First-principles data

According to MACE-MPA-0 (machine-learned potential), intermetallic SrAg3Al2 [P6/mmm] (+3% uniaxial deformation along [0001], cell otherwise fixed) has an E_strained − E_unstrained of 5.808 meV/atom and a uniaxial normal stress (compression negative) of 2.787 GPa.